Calculated properties

At the HSE06+D3 level, AgCuMgSiTe4 (space group I-4) (remark: with spin-orbit coupling) shows an energy relative to competing phases of 41 meV atom⁻¹.
At the r²SCAN level, Ba2BiLuO6 (space group R-3) shows a static dielectric constant κ of 23.8.
According to r²SCAN, FGaO (101) (space group P41212) has an ionization energy of 8.53 eV.
According to ensemble Monte Carlo (on r²SCAN's valleys corrected by HSE06), InO3Si (space group P-31m) has an electron v_avg from x = 0 to 50 nm under an applied field of 100 kV/cm of 1.22 10⁷ cm/s and an electron drift velocity under an applied field of 100 kV/cm of 1.29 10⁷ cm/s.